DFT results

LiTa6C6F2 (#115) was studied in PBEsol, where its cell volume per atom equals 11.2 Å3/atom.
Within r²SCAN, Sc3MgO (Pm-3m) is found to have a cell volume per atom of 18.0 Å3/atom.